DFT results

polar o-phase (Pca21) ZrO2 (010) film with 6 layers of metal ions and vacuum on both sides, polarization along c, 2×1 supercell, unpassivated, 1 Ti on Zr sites per 54 Å², in the central layers
functional: r2SCAN+rVV10
remark: not checked against measurements
energy to dissolve rutile TiO2 in the host and precipitate monoclinic ZrO2: -0.009 eV per Ti
unsigned change in vacuum-level step relative to the undoped film: 0.19 eV

polar o-phase (Pca21) HfO2 (010) film with 6 layers of metal ions and vacuum on both sides, polarization along c, 2×1 supercell, unpassivated, 1 Ti on Hf sites per 53 Å², in the central layers
functional: PBEsol on r2SCAN+rVV10 geometries
remark: not checked against measurements
energy to dissolve rutile TiO2 in the host and precipitate monoclinic HfO2: 0.087 eV per Ti